DFT results

Within ΔSCF r2SCAN with Berry-phase dipoles, the charge-neutral VV centre in cubic (3C) SiC subjected to (+2, +2, −2)% strain is found to have a z component of the Stark dipole of -2.13 D.